Calculated properties

Q: What does r²SCAN+D3(BJ)-ATM give for Zr2Ag3 in P4/nmm, tetragonal?
A: The formation energy is -0.1 eV atom⁻¹.